Calculated properties

Calculations on the reaction RuO2* → RuO* + O* on Ru(10-15) with r²SCAN+rVV10//rev-vdW-DF2 (remark: the same calculation in rev-vdW-DF2 missed its lab check) yield an E<sub>TS</sub> − E<sub>IS</sub>, with the adsorbed reactant as initial state of 0.37 eV and an E<sub>TS</sub> relative to the gas-phase reactant of -6.71 eV.